Calculated properties

## Au<sub>4</sub>Si in I-42m, (110) face, 12.0 Å thick
DFT-r2SCAN results
surface energy γ: 0.93 J/m^2

## MnPdTe<sub>2</sub> in R3m
rVV10 results
N(E) within ~0.4 eV of E<sub>F</sub>: 0.536 states/eV per atom
spin polarization near the Fermi level: 24.59 %
largest single-site spin moment (m<sub>max</sub>): 3.695 μB

## Y<sub>3</sub>Sc<sub>2</sub>SiTe<sub>5</sub> in C2/m
rev-vdW-DF2 results
N(E) within ~0.4 eV of E<sub>F</sub>: 0.302 states/eV per atom

## IrRh4, (110) film, about 8 Å thick ({210} on the underlying cubic axes), with Co for the outermost Rh
DFT-r2SCAN results
N(E) within ~0.2 eV of E<sub>F</sub>: 1.182 states/eV per atom
spin polarization near the Fermi level: -3.43 %
largest single-site spin moment (m<sub>max</sub>): 2.178 μB